Simulation summary

amorphous HfO₂ with 6.7 OH groups/nm², surface O atom (bonded to Hf, and to Hf of the adsorbate; 0.3 Å below the adsorbate-free surface's top heavy atom) beside the adsorbed product of the step O-H* + O-HfCl3* → (O)2HfCl2* + HCl (earlier: HfCl4 binds at O-H and loses Cl as HCl), coverage 0.84 per nm²
functional: r2SCAN ΔSCF on r2SCAN+rVV10 geometries
remark: its lab check passed, but had no case like this; one small patch, and a learned potential made the glass; the product may have lower forms
O 1s BE (vs. E_vac of the adsorbate-free surface, one-point calibration to experiment): 534.13 eV
ΔE_B(O 1s) relative to the substrate line: -0.22 eV
O 1s CLS in the initial-state approximation, relative to the substrate peak: -0.39 eV
O 1s XPS shift due to final-state effects, measured from the substrate's own peak: 0.17 eV

α-cristobalite SiO₂(101) surface with 4.9 single silanol groups per nm², surface O atom (bonded to Si, and to Al of the adsorbate; 0.3 Å below the adsorbate-free surface's top heavy atom) beside the adsorbed product of the step O-AlEt2* + O3 → O-AlEt(OOOEt)* (earlier: AlEt3 monomer binds at O-H and loses Et as C2H6), coverage 0.61 per nm²
functional: PBEsol ΔSCF on r2SCAN+rVV10 geometries
remark: its lab check passed, but had no case like this; the product may have lower forms
O 1s BE (vs. E_vac of the adsorbate-free surface, one-point calibration to experiment): 536.72 eV
ΔE_B(O 1s) relative to the substrate line: -1.22 eV